Calculated properties

According to rev-vdW-DF2, Si adatom on Mo(110) already carrying 10.7 O atoms/nm² (surface cell area 1.12 nm²) (remark: the layer has a lower arrangement that the search missed) has a d(Si_ads–Mo_surf), shortest of 2.47 Å.